Compound & Space group & measured & Theory & Result \\
\hline
rutile-type zirconia & - & ZrO2 (monoclinic, P21/c): cohesive energy 7.562 eV per atom (0 K); ZrO2 (α, monoclinic, P21/c): density 5.68 g/cm³ (293 K) & r2SCAN+rVV10 & crystallographic density D$_{x}$ 5.33 g/cm3; formation energy with respect to competing phases 74 meV atom⁻¹; cohesive energy 7.62 eV per atom \\
zinc silicon phosphide & Pna2$_{1}$, no. 33 & ZnSiP2 (I-42d): formation enthalpy -123.9 kJ/mol & r2SCAN & formation energy -0.40 eV per atom \\